tetragonal MgPt2Zr (P42/mmc, #131) by r2SCAN+SOC → atomic volume 17 Å³ per atom
monoclinic SnAl2ZnN4 (Pm, #6), ε_biax = +2% in the (001) plane by GW (G0W0 from PBE) → calculated band gap 1.8 eV
rhombohedral NiPt (R-3m, #166) by DFT (r2SCAN) → atomic volume 13 Å³ per atom
rhombohedral Sb2Se2Te (R-3m, #166), uniaxial [0001] strain of +2%, laterally clamped by r2SCAN+D3(BJ) → calculated band gap 0.6 eV